Formula, Case, Method, Remark, Isotropic ⁶⁷Zn hyperfine coupling a [MHz], Axial ⁶⁷Zn hyperfine coupling b (A∥ = a + 2b) [MHz]
B4 zinc oxide, "nearest-neighbor Ag_Zn–Li_Zn pair, charge 0, spin 1, about Cs symmetry, nucleus: Zn with 4 O at 1.95 to 2.01 Å, 3.26 Å from the atom with the most spin", PBEsol on HSE06 geometries, the isotropic part lacks core polarization, -3.84, 0.75